DFT results

crystal, space group, method, remark, "energy of mixing ΔE_mix (reference states: Al4C3 and Ga4C3, both in space group R-3m) [meV per atom]"
aluminum gallium carbide (Al3GaC3), Pm, HSE06 hybrid DFT, doubtful: it includes the strain energy of another functional's geometry, 5.772